Calculated properties

At the HISS level, Cs2InCrI6 [Fm-3m, #225] (remark: not the ground state) shows a largest atomic spin magnetic moment of 3.364 μB.
According to PBEsol+SOC, the (100) surface of Cs2CuMnCl6 [I4/mmm] (3.6 Å film) has a largest atomic spin magnetic moment of 3.652 μB and a largest absolute orbital contribution to an atom's magnetic moment of 0.003 μB.
At the OFR2 level, RbFeS2O8 [P-3] (remark: not the ground state) shows a largest atomic spin magnetic moment of 4.054 μB.
At the r²SCAN level, Ta2VO6 [C2/m, #12] shows a largest atomic spin magnetic moment of 2.376 μB.
According to GGA-PBEsol, Rb2FeI4 [P21, #4] has a largest atomic spin magnetic moment of 3.290 μB.
At the r²SCAN level, substitutional Ga on the Si site (GaSi) in Ba2SiS4 [P21/m, #11] (1 in every 4 substituted) shows a largest atomic spin magnetic moment of 0.224 μB.
According to GGA-PBEsol, CaNi2F6 [C2/m] has a largest atomic spin magnetic moment of 1.693 μB and a median of the optical transition energies of 11.12 eV.
At the r²SCAN level, a slab model of the (110) surface of K2NiO2 (around 11 angstroms thick, outermost nickel swapped out for iron) shows a largest atomic spin magnetic moment of 3.332 μB.